compound  symmetry  experimental value  theory  remark  formation energy [eV/atom]
Na2ThAs2  P-3m1  -  PET-OMat-S (machine-learned potential)  -  -0.84
TaV2S5Se  #156  -  BEEF-vdW  doubtful: it relaxed to a cell whose proportions differ from the given one's by over 8%  -0.92
Pb2AuI7  #2  -  LAK  doubtful: it includes the strain energy of another functional's geometry  -0.71
SbS2  C2/m  -  r2SCAN+D3(BJ)  -  -0.34
Os4Si3Ge  #146  -  r2SCAN  -  -0.24
Hf4Nb4InSn  Cmmm  -  r2SCAN  -  -0.18
NbW2Pd3  P4/mmm  -  r2SCAN  -  0.00
ZrPtS3Se  #8  -  optB86b-vdW  doubtful: it includes the strain energy of another functional's geometry  -0.97
Sr4Au2AsP  P2/m  -  MS1  -  -0.92
Ag2SnSSe2  #36  -  PBEsol+D3(BJ)  doubtful: it includes the strain energy of another functional's geometry  -0.14
PbO2  #62  PbO2 (plattnerite, P42/mnm): formation enthalpy -277.4 kJ/mol, or -0.9584 eV/atom (298.15 K)  r2SCAN+rVV10  -  -0.98
Sn2OBr2  #12  -  vdW-DF  doubtful: it relaxed to a cell whose proportions differ from the given one's by over 8%  -1.22
AgCuAl2  #47  -  PBEsol  -  -0.10
SnGeCO6  #149  -  RPA@r2SCAN  -  -0.93
SbP3O4F4  #1  -  r2SCAN+D3(BJ)  -  -2.00
MgCdZn2Te2S2  P2  -  r2SCAN  -  -0.84